Simulation summary

Calculations on gaseous GaI2 (name: gallium diiodide) with ωB97X-D3(BJ) yield a centre-to-ligand Ga–I distance of 2.490 Å and a ∠I–Ga–I of 120 degrees.